DFT results

Crystal, Space group, Theory, Remark, Mixing enthalpy with respect to P63/mmc Ti₂AlN and P63/mmc Ti₂AlC [meV/atom]
Al₆Ti₁₂C₅N, P3̄1m, vdW-DF-cx, doubtful: it includes the strain energy of another functional's geometry, -6.174
Ti6Al3C2N, P6322, r2SCAN+rVV10, doubtful: it includes the strain energy of another functional's geometry, -12.36